When an In atom (neighbours O at 2.04, 2.11 and 2.11 Å; nearest metal Zn at 2.97 Å; 1.75 Å from the defect) with the most spin in its sphere at an O vacancy holding one H (charge 0; as H on metal; the missing O was bonded to 2 In and 2 Zn; nearest metals In at 1.7 Å, In at 2.1 Å, Zn at 2.5 Å, Zn at 2.7 Å and Zn at 2.9 Å) in amorphous oxide with a metal composition of In:Ga:Zn = 5:1:6 is calculated with LAK on r²SCAN geometries (remark: a learned potential made the glass; it may ionize in a larger cell; this form is never the stable one in HSE06), the s-orbital spin population in the atom's PAW sphere is 0.148 electrons, the l = 1 projected spin population in the atom's PAW augmentation sphere is 0.107 electrons and the l = 2 spin population in the atom's PAW augmentation sphere is -0.003 electrons. When Ta replacing Hf adjacent to N replacing O in m-HfO2 (in its lowest form at each charge) is calculated with r²SCAN (remark: the pair may not be bound; the supercell may bias an open shell's anisotropy; not checked against measurements), the lowest principal value of the defect elastic dipole, q = +3, Fermi energy at the valence-band maximum (expansion positive) is -5.1 eV, the middle principal elastic dipole moment at charge +3, Fermi level at VBM (sign convention: positive expands the crystal) is 0.9 eV and the maximum eigenvalue of the elastic dipole tensor Pij for q = +3 and EF = E_VBM (positive = expansive) is 9.0 eV.